DFT results

- Nb₂W₂CN₃ [#25]: PBEsol ρ(300 K) 54.7 μΩ·cm
- Al₂Te₄Se [#87]: r²SCAN total (electronic + ionic) dielectric constant 26.0